Simulation summary

Q: What does rev-vdW-DF2//r2SCAN+rVV10 give for tetrakis(dimethylamido)hafnium adsorbed on a full inhibitor layer of butanethiol (bound by BuSH + OH* → C4H9S* + H2O; 3.0 per nm²) on hydroxylated (-111) surface of monoclinic ZrO2, with 4.5 bridging OH groups per nm² (1.33 nm² periodic slab model) (remark: not checked against measurements)?
A: The ΔE_ads for the molecularly adsorbed state (negative = stable) is -0.88 eV.

Q: What does rev-vdW-DF2//r2SCAN+rVV10 give for the reaction O(g) → O(surface) on initially clean Ru(10-10) after adsorption of 6.5 O atoms per nm² (in-plane supercell area: 0.92 nm2) (remark: r2SCAN+rVV10 missed its lab check; r2SCAN+rVV10's magnetism here may be an artefact)?
A: The integral reaction energy at this coverage, averaged from zero coverage is -5.89 eV.

Q: What does CCSD(T)//ωB97X-D3(BJ) give for the gas-phase DI channel e⁻ + CuHCl → 2e⁻ + CuCl⁺ + H (remark: not checked against measurements)?
A: The thermochemical threshold at 0 K is 11.52 eV.

Q: What does PBEsol give for the band of the bend of OH bonded to two Hf (the highest in wavenumber of 4 such; one mode per cell) at the reacting site before the step (O)2HfCl2* + H2O → (O)2HfCl(OH)* + HCl (earlier: HfCl4 binds at O-H and loses Cl as HCl, then the grafted group loses Cl as HCl to another O-H) on hydroxylated m-HfO2(-111) (2.3 terminal OH and 2.3 μ-OH per nm²) (slab model with a cell area of 1.3 nm²) (remark: not checked against measurements)?
A: The I_IR per cell (E ⊥ surface) is 0.6 km/mol.

Task: estimate the PBE0-D3(BJ)//ωB97X-D3(BJ) result for the gas-phase reaction e + Rh(C2H4) → Rh⁺ + C2H4 + 2e (remark: not checked against measurements; an atom's spin-orbit lowering may be too small).
Answer: thermochemical threshold at 0 K 9.32 eV

Task: estimate the rev-vdW-DF2 result for Rh(C2H4)(PF3)2 adsorbed on Rh(111).
Answer: q_Bader(ads) -0.10 e, work-function difference between the surface with and without the adsorbate, one adsorbate per 1.57 nm² -0.01 eV and wavenumber of the stiffest harmonic adsorbate mode 3108 cm-1

Task: estimate the CCSD(T)//ωB97X-D3(BJ) result for Ru(CO)3 + CH3OH → RuH(CH3O)(CO)3 (gas phase, oxidative addition) (remark: the same calculation in ωB97M-V missed its lab check on activation energies; its basis overbinds saddles with such heavy atoms, so the barrier is probably too low).
Answer: H(TS) − H(separated reactants) at 298 K on the singlet (S = 0) surface -23.1 kJ/mol

Task: estimate the r2SCAN-D4/SMD//B3LYP-D4 with no outer waters result for the aqueous conversion of [Ru(NH3)(OH)4(H2O)] (octahedral, triplet) to [Ru(NH3)(OH)4(H2O)] (octahedral, singlet) (remark: not checked against measurements).
Answer: ΔG°(25 °C) 30.6 kJ/mol

Task: estimate the PBEsol ΔSCF on r2SCAN+rVV10 geometries result for a C atom (in C2H5; bonded to 2 H and C, and to 2 Ru of the surface) of reacted ZnEt2 (split into C2H5Zn (on Ru) and C2H5 (on Ru)) on bare RuAl(110) (coverage 1.00 per nm²) (remark: not checked against measurements; other products may be lower).
Answer: core-level C 1s binding-energy shift (relative to C bonded to 2 H, C and Zn in gaseous ZnEt2, after adding the adsorbate-free surface's work function) -0.01 eV

Q: What does RPBE ΔSCF on r2SCAN+rVV10 geometries give for a C atom (in C4H10AlO; bonded to H, O and 2 C) of reacted AlMe2(OiPr) (split into C4H10AlO (on Co and Si) and CH3 (on Si)) on Si-terminated bare CoSi2(111) surface (outermost trilayer Si-Co-Si) (adsorbed at an areal density of 0.91/nm²) (remark: not checked against measurements; other products may be lower)?
A: The core-level C 1s binding-energy shift (relative to C bonded to H, O and 2 C in gaseous AlMe2(OiPr), after adding the adsorbate-free surface's work function) is -0.31 eV.

Task: estimate the rev-vdW-DF2//r2SCAN+rVV10 result for the reaction O-H* + Si(OEt)4 → O-Si(OEt)3* + EtOH (first ligand exchange) on amorphous SiO2 with 4.1 OH groups per square nanometer (1.45 nm² simulation cell) (remark: r2SCAN+rVV10 missed its lab check on barriers; one patch of a glass that a learned potential made).
Answer: activation energy from the adsorbed state 1.39 eV, relative energy of the transition state (zero = separated reactants) -0.05 eV and energy barrier of the reverse surface reaction, from adsorbed products 1.34 eV

Task: estimate the PBEsol ΔSCF on r2SCAN+rVV10 geometries result for a C atom (in C6H6N; bonded to H and 2 C; one of 5 alike) of the adsorbed product of the step OH* + aniline → NHPh* + H2O on hydroxylated (001) surface of anatase TiO2 with 4.7 terminal OH groups per nm² (adsorbed at an areal density of 0.78/nm²) (remark: the real surface's full reconstruction is left out; the product may have lower forms).
Answer: C 1s core ionization energy (relative to the vacuum level of the surface with no adsorbate, calibrated using one experimental peak) 289.32 eV